Q: What does HISS give for an O vacancy near the (11-20)-oriented 4H-SiC/SiO2 interface (2.0 Å into the amorphous SiO2 from interface 1, at a site bonded to 2 Si) (remark: one site in one model; a metastable level in HSE06; the same calculation in HSE06 missed its lab check)?
A: The (+2/+1) charge transition level above the VBM of 4H-SiC is 0.16 eV and the (+1/0) charge transition level above the VBM of 4H-SiC is 0.19 eV.